formula, space group, method, result
NaSr3SbO6, R-3c, r2SCAN, shortest Sb–O distance 2.01 Å; shortest Na–O distance 2.39 Å; shortest Sr–O distance 2.52 Å
Sr2MgP2, "Cmc21, #36", r2SCAN+rVV10, shortest Mg–P distance 2.57 Å; shortest Sr–P distance 2.97 Å
In2SeS, P3m1, r2SCAN+rVV10, shortest In–S distance 2.40 Å; shortest In–Se distance 2.63 Å
RbGdSe2, "R-3m, #166", r2SCAN+rVV10, shortest Gd–Se distance 2.91 Å; shortest Rb–Se distance 3.41 Å
MgGa5O8, "F-43m, #216", r2SCAN, shortest Ga–O distance 1.98 Å; shortest Mg–O distance 1.99 Å
Ba3VO5, "I4/mcm, #140", r2SCAN+U, shortest V–O distance 1.79 Å; shortest Ba–O distance 2.65 Å
CaHf(BO3)2, "R-3, #148", r2SCAN, shortest B–O distance 1.38 Å; shortest Hf–O distance 2.08 Å; shortest Ca–O distance 2.40 Å
Na2GdCl5, "Pnma, #62", r2SCAN, shortest Gd–Cl distance 2.70 Å; shortest Na–Cl distance 2.94 Å
CuSeO4·H2O, "P-1, #2", r2SCAN, shortest H–O distance 0.98 Å; shortest Se–O distance 1.63 Å; shortest Cu–O distance 1.93 Å
ordered CdTe0.25S0.75, "R3m, #160", r2SCAN+rVV10, shortest Cd–S distance 2.52 Å; shortest Cd–Te distance 2.75 Å
barium tungstate, "P21/m, #11", r2SCAN, shortest W–O distance 1.78 Å; shortest Ba–O distance 2.64 Å
Sc3P, "Pnma, #62", r2SCAN, shortest Sc–P distance 2.66 Å
US2O9, "P-1, #2", r2SCAN, shortest S–O distance 1.42 Å; shortest U–O distance 1.75 Å